Calculated properties

Si₂H₆ adsorbate on bixbyite Y₂O₃(111) bearing 3.1 bridging F per nm² from fluorination, coverage 0.52 per nm², intact; ωB97M-V//r2SCAN+rVV10 (remark: not checked against measurements); adsorption energy, defined as E(adsorbate/surface) − E(surface) − E(free adsorbate) -0.75 eV
P-doped Ru(0001)/bilayer graphene coincidence interface, substituting on the most open Ru site, one solute atom per 0.82 nm², matched at 13:16 surface cells, rotated by 13.9°, graphene strained by -1% and -1%; r2SCAN+rVV10 (remark: not checked against measurements; an idealized interface, with no sites tried inside the graphene); E_seg relative to a substitutional site in bulk Ru (negative if bound) -1.89 eV
tetragonal ZrO₂, zinc incorporated on the zirconium sublattice (Zn_Zr); DFT (r2SCAN); off-center distance of the Zn dopant, charge state 0 0.17 Å
O on N's site with added H near the interface of Al2O3 on Al0.25Ga0.75N(0001), 3.6 Å into the Al0.25Ga0.75N from interface 1, the Ga face, (0001), of Al0.25Ga0.75N against Al2O3; HISS (remark: one site in one model; not checked against measurements); ΔE_rxn for passivation at EF = (EC + EV)/2 of Al₀.₂₅Ga₀.₇₅N (molecular H₂ reservoir, negative = exothermic) 1.32 eV
ZnGaInO₄ (P2/m, monoclinic), aluminum–oxygen complex (Al_Ga–Oᵢ), Ga and Zn ordered in rows, charge -2, C1 symmetry; DFT (r2SCAN) (remark: the structure may be metastable in r2SCAN); mean separation of the defect's aluminum atom from 3 neighbouring oxygen atoms 1.792 Å; O–Ga bond length at the defect 1.867 Å; net spin magnetic moment 0 μB
(0001)-oriented wurtzite-type AlN between Ru(0001) electrodes at zero bias, 8 cation planes thick, hcp Ru strained to fit the film, abrupt single-domain model, with 2/3 N added for each outermost cation at its top interface, polarized away from the top interface; LDA on r2SCAN+rVV10 geometries (remark: not checked against measurements); out-of-plane E-field in the film (negative if depolarizing) 7.2 MV/cm
amorphous In-Ga-O with In:Ga = 2:1, O atom (bonded to 3 In and 1 Ga; 2.76 Å from the defect) at an O vacancy (charge 0; the missing O was bonded to 3 In; nearest metals In at 1.6 Å, In at 1.9 Å, In at 2.3 Å, In at 3.3 Å and In at 3.5 Å); DFT (r2SCAN) (remark: not checked against measurements; a learned potential made the glass; with the core hole its sign may differ); initial-state contribution to the O 1s binding energy shift from the average over O atoms in the defect-free film 0.26 eV; initial-state O 1s core-level binding energy shift relative to the same atom in the defect-free structure 0.23 eV
cyclo[C(CH₃)CH₂CH₂CH₂CH]* → cyclo[C(CH₃)CH₂CH₂CHCH]* + H* step on ZrSi₂(021) (Si termination, axes c < a < b); optB88-vdW//rev-vdW-DF2 (remark: the same calculation in rev-vdW-DF2 missed its lab check); activation energy from the adsorbed reactant 0.98 eV; ETS relative to the gas-phase reactant -0.09 eV